Calculated properties

We ran r²SCAN on Pt on Ni's site in B2 NiAl (Pm-3m) (remark: not checked against measurements) and found that its isotropic elastic dipole (positive for lattice expansion) is 6.5 eV.
We ran DD-PBE0 on HSE06 geometries on a complex of substitutional aluminum and substitutional sulfur in elemental silicon-I (charge 0, spin 1/2, about Cs symmetry, nucleus: Si with 1 S at 2.30 Å and 3 Si at 2.34 to 2.38 Å, 4.16 Å from the atom with the most spin, mean of 2 alike) and found that its ∫(ρ↑ − ρ↓) dV over the atom's Voronoi cell is 0.045 electrons.